r²SCAN+rVV10 gives NpPdBr6 (No. 12) an E_f of -1.1 eV/atom.
r2SCAN predicts that In5IrY (No. 123) has an E_f of -0.5 eV/atom.
r2SCAN gives Y2IrPtGa4 (Amm2) an E_f of -0.9 eV/atom.
r²SCAN+rVV10 gives K3Sc2NpTe6 (C2/m) an E_f of -1.5 eV/atom.
r2SCAN predicts that AlZn5 (No. 38) has an E_f of 0.0 eV/atom.
r2SCAN gives Lu3Ir2Hg (P4/mmm) an E_f of -0.9 eV/atom.
r²SCAN+rVV10 predicts that PdSe6I2 (No. 2) has an E_f of -0.1 eV/atom.
r2SCAN predicts that K2ScCO7P (No. 11) has an E_f of -2.5 eV/atom.
r2SCAN gives SnRh6Y12 (No. 204) an E_f of -0.7 eV/atom.
r2SCAN gives Pu3CeK4O12 (No. 2) an E_f of -2.8 eV/atom.
r2SCAN predicts that BaZnSe2O8 (No. 148) has an E_f of -1.4 eV/atom.
r²SCAN+U gives RbPu2F8 (C2/m) an E_f of -3.9 eV/atom.
r2SCAN gives Au3PtLa2 (No. 25) an E_f of -0.9 eV/atom.
r2SCAN gives Ru3Mn2Cr (No. 15) an E_f of 0.0 eV/atom.
r²SCAN+rVV10 predicts that C17H17ClN2O2 (No. 7) has an E_f of -0.1 eV/atom.
r2SCAN gives ZrFe (Cmcm) an E_f of 0.0 eV/atom.